Simulation summary

single Co adatom at a close-packed step on vicinal Pd(100) / transition-state theory on PBEsol (remark: the same calculation in r2SCAN+rVV10 missed its lab check on barriers) / single-path hop rate of a step-attached adatom along the step foot at 25 °C 1.9 s⁻¹ / single-path hop rate of a step-attached adatom along the step foot at 100 °C 620 s⁻¹ / single-path hop rate of a step-attached adatom along the step foot at 250 °C 440000 s⁻¹ / single-path hop rate of a step-attached adatom along the step foot at 400 °C 1.7e+07 s⁻¹
a single Nb adatom at a B step (with a triangular microfacet) of Rh(111) / transition-state theory on PBEsol (remark: the same calculation in r2SCAN+rVV10 missed its lab check on barriers; the adatom is metastable, as it's lower once it enters or rearranges the surface) / single-path hop rate of a step-attached adatom along the step foot at 25 °C 66000 s⁻¹ / single-path hop rate of a step-attached adatom along the step foot at 100 °C 2e+06 s⁻¹ / single-path hop rate of a step-attached adatom along the step foot at 250 °C 9.5e+07 s⁻¹ / single-path hop rate of a step-attached adatom along the step foot at 400 °C 8.1e+08 s⁻¹
single Ta adatom at a close-packed step of fcc Co(100) / transition-state theory on RPBE (remark: the same calculation in r2SCAN+rVV10 missed its lab check on barriers; the adatom is metastable, as it's lower once it enters or rearranges the surface) / single-path hop rate of a step-attached adatom along the step foot at 25 °C 1.9e+07 s⁻¹ / single-path hop rate of a step-attached adatom along the step foot at 100 °C 1.9e+08 s⁻¹ / single-path hop rate of a step-attached adatom along the step foot at 250 °C 2.5e+09 s⁻¹ / single-path hop rate of a step-attached adatom along the step foot at 400 °C 1.1e+10 s⁻¹
single In adatom at a close-packed step on vicinal Al(100) / transition-state theory on RPBE with r²SCAN+rVV10's prefactor (remark: the same calculation in r2SCAN+rVV10 missed its lab check on barriers; only a scale, as the barrier is under 3 kT) / single-path hop rate of a step-attached adatom along the step foot at 250 °C 1.4e+11 s⁻¹ / single-path hop rate of a step-attached adatom along the step foot at 400 °C 2.4e+11 s⁻¹
single Sn adatom at a close-packed step on vicinal Au(100) / transition-state theory on PBEsol with r²SCAN+rVV10's prefactor (remark: the same calculation in r2SCAN+rVV10 missed its lab check on barriers) / single-path hop rate of a step-attached adatom along the step foot at 25 °C 310000 s⁻¹ / single-path hop rate of a step-attached adatom along the step foot at 100 °C 7.5e+06 s⁻¹ / single-path hop rate of a step-attached adatom along the step foot at 250 °C 2.9e+08 s⁻¹ / single-path hop rate of a step-attached adatom along the step foot at 400 °C 2.2e+09 s⁻¹
single Sn adatom at a type-A step edge (square microfacet) of Ru(0001) / transition-state theory on RPBE with PBEsol's prefactor (remark: the same calculation in r2SCAN+rVV10 missed its lab check on barriers) / single-path hop rate of a step-attached adatom along the step foot at 25 °C 93000 s⁻¹ / single-path hop rate of a step-attached adatom along the step foot at 100 °C 3e+06 s⁻¹ / single-path hop rate of a step-attached adatom along the step foot at 250 °C 1.5e+08 s⁻¹ / single-path hop rate of a step-attached adatom along the step foot at 400 °C 1.4e+09 s⁻¹
a single Mg adatom at an A step (with a square microfacet) of Pt(111) / transition-state theory on PBEsol (remark: the same calculation in r2SCAN+rVV10 missed its lab check on barriers) / single-path hop rate of a step-attached adatom along the step foot at 25 °C 240000 s⁻¹ / single-path hop rate of a step-attached adatom along the step foot at 100 °C 7.3e+06 s⁻¹ / single-path hop rate of a step-attached adatom along the step foot at 250 °C 3.6e+08 s⁻¹ / single-path hop rate of a step-attached adatom along the step foot at 400 °C 3.2e+09 s⁻¹
single Pd adatom at a type-A step edge (square microfacet) of Ti(0001) / transition-state theory on RPBE with PBEsol's prefactor (remark: the same calculation in r2SCAN+rVV10 missed its lab check on barriers) / single-path hop rate of a step-attached adatom along the step foot at 25 °C 1.1e+08 s⁻¹ / single-path hop rate of a step-attached adatom along the step foot at 100 °C 7.8e+08 s⁻¹ / single-path hop rate of a step-attached adatom along the step foot at 250 °C 7.6e+09 s⁻¹ / single-path hop rate of a step-attached adatom along the step foot at 400 °C 2.7e+10 s⁻¹
a single Au adatom at an A step (with a square microfacet) of Ag(111) / transition-state theory on r²SCAN+rVV10 (remark: this method missed its lab check on barriers) / single-path hop rate of a step-attached adatom along the step foot at 25 °C 2.1e+06 s⁻¹ / single-path hop rate of a step-attached adatom along the step foot at 100 °C 3.4e+07 s⁻¹ / single-path hop rate of a step-attached adatom along the step foot at 250 °C 8.1e+08 s⁻¹ / single-path hop rate of a step-attached adatom along the step foot at 400 °C 4.7e+09 s⁻¹
a single W adatom at a close-packed step of Nb(110) / transition-state theory on RPBE with PBEsol's prefactor (remark: the same calculation in r2SCAN+rVV10 missed its lab check on barriers; the adatom is metastable, as it's lower once it enters or rearranges the surface; the slab's magnetism may be an artefact) / single-path hop rate of a step-attached adatom along the step foot at 25 °C 8400 s⁻¹ / single-path hop rate of a step-attached adatom along the step foot at 100 °C 390000 s⁻¹ / single-path hop rate of a step-attached adatom along the step foot at 250 °C 3.1e+07 s⁻¹ / single-path hop rate of a step-attached adatom along the step foot at 400 °C 3.4e+08 s⁻¹
single Mn adatom at a type-A step edge (square microfacet) of Hf(0001) / transition-state theory on RPBE with PBEsol's prefactor (remark: the same calculation in r2SCAN+rVV10 missed its lab check on barriers; the program warned about an electronic state; functionals disagree on its spin; the slab's magnetism may be an artefact) / single-path hop rate of a step-attached adatom along the step foot at 25 °C 820000 s⁻¹ / single-path hop rate of a step-attached adatom along the step foot at 100 °C 2.2e+07 s⁻¹ / single-path hop rate of a step-attached adatom along the step foot at 250 °C 9.5e+08 s⁻¹ / single-path hop rate of a step-attached adatom along the step foot at 400 °C 7.7e+09 s⁻¹
single Au adatom at a type-A step edge (square microfacet) of Mg(0001) / transition-state theory on PBEsol with r²SCAN+rVV10's prefactor (remark: the same calculation in r2SCAN+rVV10 missed its lab check on barriers; the adatom is metastable, as it's lower once it enters or rearranges the surface) / single-path hop rate of a step-attached adatom along the step foot at 25 °C 1000 s⁻¹ / single-path hop rate of a step-attached adatom along the step foot at 100 °C 77000 s⁻¹ / single-path hop rate of a step-attached adatom along the step foot at 250 °C 1.1e+07 s⁻¹ / single-path hop rate of a step-attached adatom along the step foot at 400 °C 1.6e+08 s⁻¹
single In adatom at a close-packed step on vicinal Cu(100) / transition-state theory on PBEsol with r²SCAN+rVV10's prefactor (remark: the same calculation in r2SCAN+rVV10 missed its lab check on barriers) / single-path hop rate of a step-attached adatom along the step foot at 25 °C 1.7e+09 s⁻¹ / single-path hop rate of a step-attached adatom along the step foot at 100 °C 7e+09 s⁻¹ / single-path hop rate of a step-attached adatom along the step foot at 250 °C 3.4e+10 s⁻¹ / single-path hop rate of a step-attached adatom along the step foot at 400 °C 8.3e+10 s⁻¹
single Ni adatom at a type-A step edge (square microfacet) of Re(0001) / transition-state theory on r²SCAN+rVV10 (remark: this method missed its lab check on barriers) / single-path hop rate of a step-attached adatom along the step foot at 25 °C 0.00031 s⁻¹ / single-path hop rate of a step-attached adatom along the step foot at 100 °C 0.60 s⁻¹ / single-path hop rate of a step-attached adatom along the step foot at 250 °C 3300 s⁻¹ / single-path hop rate of a step-attached adatom along the step foot at 400 °C 390000 s⁻¹